amorphous InGaZnO4, O atom (neighbours Ga at 1.88 Å (which has 4 O), Zn at 2.02 Å (3 O), Zn at 2.06 Å (5 O), In at 2.34 Å (3 O); 2.62 Å from the defect) at an O vacancy (charge 0; the missing O was bonded to 1 In, 1 Ga and 1 Zn; nearest metals In at 1.6 Å, Ga at 1.6 Å, Zn at 2.7 Å, Zn at 3.1 Å and Ga at 3.4 Å); HSE06 on r2SCAN geometries (remark: such values missed their lab check; a learned potential made the glass); ¹⁷O quadrupolar coupling constant C_Q -2.13 MHz; electric-field-gradient (EFG) asymmetry η 0.54
amorphous SiO$_2$ surface bearing 4.1 OH groups per nm², reaction C7H18NO2Si* + H* → C3H9N + C4H10O2Si* at a full inhibitor layer of (3-aminopropyl)triethoxysilane (bound by APTES + H* → SiC7H18NO2* + C2H6O; 1.4 per nm²), 1.45 nm² cell; r2SCAN+rVV10 (remark: this method missed its lab check on layers' densities and losses; a higher saddle may lie on the way; one patch of a glass that a learned potential made; the saddle covers only part of the step; the slab has a lower form); energy barrier to reaction 2.58 eV
baddeleyite-type hafnium(IV) oxide, F$_\text{O}$–Al$_\text{Hf}$ pair, charge +1, spin 1/2, on the O site with 3 Hf at a mean 2.08 Å, about C1 symmetry, nucleus: O with 3 Hf at 2.05 to 2.15 Å, 2.67 Å from the atom with the most spin; r2SCAN on HSE06 geometries (remark: a lower, rearranged state exists; in a test radical the isotropic part was over 25% off the all-electron value); isotropic hyperfine parameter a for ¹⁷O -13.9 MHz; anisotropic ¹⁷O hyperfine coupling constant b (A∥ = a + 2b) -14.1 MHz
bare Ru(0001), Br atom (in BrSi; bonded to Si) of reacted SiBr4 (split into BrSi (on Ru) and 3 × Br (on Ru)), coverage 0.99 per nm²; RPBE ΔSCF on r2SCAN+rVV10 geometries (remark: its lab check passed, but had no case like this; other products may be lower); Br 3d5/2 core-level binding energy relative to E$_F$ (calibrated against one experimental peak) 69.17 eV